First-principles data

* BaMgS2 (Pnma): r²SCAN+rVV10 magnetic moment 0.00 Bohr magnetons per atom
* CuMnSBr (Pmn21): r²SCAN+U+rVV10 magnetic moment 0.00 Bohr magnetons per atom
* MnRuCu3As (P3m1): r²SCAN magnetic moment 0.72 Bohr magnetons per atom
* Ba4Mn3O10 (Cmce): r²SCAN magnetic moment 0.00 Bohr magnetons per atom
* ZrV2O6 (C2/m): r²SCAN+U magnetic moment 0.00 Bohr magnetons per atom
* Pd4SnH2 (C2): r²SCAN magnetic moment 0.00 Bohr magnetons per atom
* MgBe4O5 (R3m): r²SCAN magnetic moment 0.00 Bohr magnetons per atom
* AgZrNSe (Pmn21): r²SCAN magnetic moment 0.00 Bohr magnetons per atom
* CoCu2GeAs3 (Pc): r²SCAN+rVV10 magnetic moment 0.00 Bohr magnetons per atom
* Ti3NbGe2 (Amm2): r²SCAN magnetic moment 0.00 Bohr magnetons per atom
* Fe6Al9Ge (P4mm): GGA-PBEsol magnetic moment 0.00 Bohr magnetons per atom
* PbGeTe2 (Fd-3m): r²SCAN+rVV10 magnetic moment 0.00 Bohr magnetons per atom
* CuTiTaO5 (P21/c): r²SCAN magnetic moment 0.00 Bohr magnetons per atom
* K2Bi3Sc2TiOs3O18 (P3): HSE magnetic moment 0.00 Bohr magnetons per atom
* AcTiO3 (Pnma): r²SCAN+U magnetic moment 0.00 Bohr magnetons per atom
* NiSc3O6 (Ibca): r²SCAN+U (remark: the magnetic order is undecided) magnetic moment 0.00 Bohr magnetons per atom
* CoFeTe2 (Pc): r²SCAN magnetic moment 0.00 Bohr magnetons per atom
* MgZr2Fe2 (P4/mbm): r²SCAN magnetic moment 0.70 Bohr magnetons per atom
* Bi2MnHfS6 (C2/m): r²SCAN magnetic moment 0.00 Bohr magnetons per atom
* Ir2O3F (P21): r²SCAN magnetic moment 0.10 Bohr magnetons per atom
* FeF4 (iron(IV) fluoride) (I41md): HSE magnetic moment 0.00 Bohr magnetons per atom
* FrDy2AlO5 (P21/c): r²SCAN+rVV10 (remark: 4f moments left out) magnetic moment 0.00 Bohr magnetons per atom
* ordered AsTeI0.25Cl0.75 (R3m): r²SCAN+rVV10 magnetic moment 0.00 Bohr magnetons per atom
* MgZnBeO3 (P21): r²SCAN magnetic moment 0.00 Bohr magnetons per atom